{"compound": "In₂NaF₇", "space_group": "Cmmm", "method": "r²SCAN", "NN In–F separation [angstrom]": 2.07, "NN Na–F separation [angstrom]": 2.83}
{"compound": "Bi₄Pd₈S", "space_group": "Pmm2", "method": "r²SCAN", "NN Pd–S separation [angstrom]": 2.38, "NN Pd–Bi separation [angstrom]": 2.78, "shortest Pd–Pd distance [angstrom]": 2.86}
{"compound": "Sr2Sb2O5", "space_group": "Pnma", "method": "r²SCAN", "NN Sb–O separation [angstrom]": 1.93, "NN Sr–O separation [angstrom]": 2.51}
{"compound": "IrZrK₂O₆", "space_group": "Fm-3m", "method": "r²SCAN", "NN Ir–O separation [angstrom]": 1.92, "NN Zr–O separation [angstrom]": 2.09, "NN K–O separation [angstrom]": 2.84}
{"compound": "Mo₆YbS₈", "space_group": "R-3", "method": "r²SCAN", "NN Mo–S separation [angstrom]": 2.40, "NN Yb–S separation [angstrom]": 2.71}
{"compound": "TcPdI₆", "space_group": "C2/m", "method": "r²SCAN+rVV10", "NN Pd–I separation [angstrom]": 2.64, "NN Tc–I separation [angstrom]": 2.70}
{"compound": "La3Nb2N5Se2", "space_group": "I4/mmm", "method": "r²SCAN", "NN Nb–N separation [angstrom]": 1.95, "NN La–N separation [angstrom]": 2.68, "NN Nb–Se separation [angstrom]": 2.91}
{"compound": "Cu₂PtRh", "space_group": "C2/m", "method": "r²SCAN", "NN Rh–Cu separation [angstrom]": 2.61, "NN Pt–Cu separation [angstrom]": 2.64}
{"compound": "V₂FeO₆", "space_group": "C2/m", "method": "r²SCAN+U", "NN V–O separation [angstrom]": 1.66, "NN Fe–O separation [angstrom]": 2.00}
{"compound": "PuNaKF₆", "space_group": "P-31c", "method": "r²SCAN+U", "NN Pu–F separation [angstrom]": 2.16, "NN Na–F separation [angstrom]": 2.30, "NN K–F separation [angstrom]": 2.67}
{"compound": "SnAu₉", "space_group": "C2/m", "method": "r²SCAN", "shortest Au–Au distance [angstrom]": 2.89, "NN Au–Sn separation [angstrom]": 2.93}
{"compound": "GaCoSc₂", "space_group": "Fm-3m", "method": "r²SCAN", "NN Sc–Co separation [angstrom]": 2.83, "NN Sc–Ga separation [angstrom]": 2.83}